DFT results

Crystal & Symmetry & System & Method & Remark & Energy of substitution [eV] \\
\hline
tetragonal calcium silicon nitride & I-42d, no. 122 & Bi-for-Si substitution, 1 out of 16 & DFT-LDA & doubtful: it includes the strain energy of another functional's geometry & 7.76 \\